1. SnP (space group P-3m1), Bi substituting for Sn, 1 in 18: DFT-r2SCAN (remark: doubtful: it includes the strain energy of another functional's geometry) substitution energy E_sub 0.65 eV